Calculated properties

Formula, Space group, Case, Functional, Remark, Result
HfZrO4, Cmmm, Pt on Zr's site, hybrid DFT (HSE06), -, "nearest-neighbour distance dNN of Pt (neighbour: O), charge -1 2.05 Å; Pt dopant offset from the lattice site at q = -1 0.00 Å; nearest-neighbour distance dNN of Pt (neighbour: O), charge -2 2.06 Å; Pt dopant offset from the lattice site at q = -2 0.00 Å; nearest-neighbour distance dNN of Pt (neighbour: O), charge -4 1.97 Å; Pt dopant offset from the lattice site at q = -4 1.31 Å"
ceria (CeO2), -, Pt_{Ce}, DFT (r2SCAN), -, "nearest-neighbour distance dNN of Pt (neighbour: O), charge 0 2.07 Å; Pt dopant offset from the lattice site at q = 0 0.00 Å; nearest-neighbour distance dNN of Pt (neighbour: O), charge -2 1.99 Å; Pt dopant offset from the lattice site at q = -2 1.24 Å"
Dy2O3, Ia-3, Pt_{i}, hybrid DFT (HSE06), -, "nearest-neighbour distance dNN of Pt (neighbour: O), charge +4 2.04 Å; nearest-neighbour distance dNN of Pt (neighbour: O), charge +3 2.06 Å; nearest-neighbour distance dNN of Pt (neighbour: O), charge +2 2.06 Å; nearest-neighbour distance dNN of Pt (neighbour: O), charge 0 1.94 Å; nearest-neighbour distance dNN of Pt (neighbour: O), charge -2 2.47 Å"
cuprite (Cu2O), -, Pt_{i}, DD-RSH-CAM, this charge state isn't settled, "nearest-neighbour distance dNN of Pt (neighbour: O), charge +2 2.04 Å"